First-principles data

We ran r2SCAN-D4//ωB97X-D3(BJ) on the protonolysis reaction W(OH)3F3(g) + H2O(g) → W(OH)4F2(g) + HF(g) (remark: the same calculation in ωB97M-V missed its lab check on activation energies) and found that its enthalpy of activation at 298 K (singlet pathway, from separated reactants) is 48.8 kJ/mol.
We ran r2SCAN-D4//ωB97X-D3(BJ) on the protonolysis reaction SiHI(CH3)2(g) + HI(g) → SiHI2CH3(g) + CH4(g) (remark: the same calculation in ωB97M-V missed its lab check on activation energies) and found that its enthalpy of activation at 298 K (singlet pathway, from separated reactants) is 137.4 kJ/mol.
When the gas-phase protolysis GeCl4 + CH3SH → GeCl3SCH3 + HCl is calculated with ωB97M-V//ωB97X-D3(BJ) (remark: this method missed its lab check on activation energies), the enthalpy of activation at 298 K (singlet pathway, from separated reactants) is 98.2 kJ/mol.
When the abstraction reaction SiH(CH3)3 + CF3 → SiH(CH2)(CH3)2 + CHF3 in the gas phase is calculated with PW6B95-D3(BJ)//ωB97X-D3(BJ) (remark: the same calculation in ωB97M-V missed its lab check on activation energies), the Δ‡H at 298 K (doublet PES, referenced to separated reactants) is 31.2 kJ/mol.
When the abstraction reaction B(CH3)3 + OH → B(CH2)(CH3)2 + H2O in the gas phase is calculated with r2SCAN-D4//ωB97X-D3(BJ) (remark: the same calculation in ωB97M-V missed its lab check on activation energies), the Δ‡H at 298 K (doublet PES, referenced to separated reactants) is -24.0 kJ/mol.
We ran ωB97M-V//ωB97X-D3(BJ) on the gas-phase abstraction Ti(CH3)2Cp2 + O → Ti(CH2)(CH3)Cp2 + OH (remark: this method missed its lab check on activation energies) and found that its H(TS) − H(separated reactants) at 298 K on the triplet (S = 1) surface is -7.1 kJ/mol.
We ran PBE0-D3(BJ)//ωB97X-D3(BJ) on the gas-phase insertion SiCl(CH3)3 + GeH2 → CH3Si(CH3)2GeH2Cl (remark: the same calculation in ωB97M-V missed its lab check on activation energies) and found that its enthalpy of activation at 298 K (singlet pathway, from separated reactants) is 0.7 kJ/mol.
We ran ωB97M-V//ωB97X-D3(BJ) on the protonolysis reaction MoCl2F4(g) + HCl(g) → MoCl3F3(g) + HF(g) (remark: this method missed its lab check on activation energies) and found that its enthalpy of activation at 298 K (singlet pathway, from separated reactants) is 81.4 kJ/mol.
When the gas-phase addition reaction Rh[MeC(NMe)2](CO)2 + HBr → RhH[MeC(NMe)2]Br(CO)2 (Me-amd: N,N'-dimethylacetamidinate) is calculated with ωB97M-V//ωB97X-D3(BJ) (remark: this method missed its lab check on activation energies), the enthalpy of activation at 298 K (singlet pathway, from separated reactants) is 37.5 kJ/mol.
When the gas-phase protolysis YCp3 + HI → YCp2I + CpH is calculated with PBE0-D3(BJ)//ωB97X-D3(BJ) (remark: the same calculation in ωB97M-V missed its lab check on activation energies), the enthalpy of activation at 298 K (singlet pathway, from separated reactants) is -16.6 kJ/mol.
We ran PW6B95-D3(BJ)//ωB97X-D3(BJ) on the protonolysis reaction Hf(CH3O)(OH)3(g) + H2O(g) → Hf(OH)4(g) + CH3OH(g) (remark: the same calculation in ωB97M-V missed its lab check on activation energies; the saddle lies below the separated products) and found that its enthalpy of activation at 298 K (singlet pathway, from separated reactants) is -6.2 kJ/mol.
We ran CCSD(T)//ωB97X-D3(BJ) on the vapor-phase ligand metathesis of WH2F4 with SiH4 giving WH3F3 and SiH3F (remark: not checked against measurements; a structure keeps a stray imaginary mode; its basis overbinds saddles with such heavy atoms, so the barrier is probably too low) and found that its enthalpy of activation at 298 K (singlet pathway, from separated reactants) is 10.4 kJ/mol.
When the abstraction reaction Ta(CH3)3Cl2 + GeH3 → Ta(CH3)3Cl + GeH3Cl in the gas phase is calculated with ωB97M-V//ωB97X-D3(BJ) (remark: this method missed its lab check on activation energies; a structure keeps a stray imaginary mode; strong spin-orbit coupling is left out), the Δ‡H at 298 K (doublet PES, referenced to separated reactants) is 16.2 kJ/mol.
When the gas-phase abstraction Ru(acac)2(CO)2 + CH3 → Ru(CH3C(O)CHC(CH2)O)(acac)(CO)2 + CH4 (acac: acetylacetonate) is calculated with PBE0-D3(BJ)//ωB97X-D3(BJ) (remark: the same calculation in ωB97M-V missed its lab check on activation energies), the Δ‡H at 298 K (doublet PES, referenced to separated reactants) is 21.1 kJ/mol.
When the silyl-transfer reaction RuCl4 + SiHCl3 → Ru(SiCl3)Cl3 + HCl in the gas phase is calculated with r2SCAN-D4//ωB97X-D3(BJ) (remark: not checked against measurements; a ground state's spin is unsure), the enthalpy of activation at 298 K (singlet pathway, from separated reactants) is 78.1 kJ/mol.
We ran PBE0-D3(BJ)//ωB97X-D3(BJ) on the gas-phase reaction Mo(CH2CHCH2)Cp(CO)2 + SiH(CH3)3 → MoHCp(CO)2 + Si(CH2CHCH2)(CH3)3 (remark: not checked against measurements) and found that its enthalpy of activation at 298 K (singlet pathway, from separated reactants) is 168.8 kJ/mol.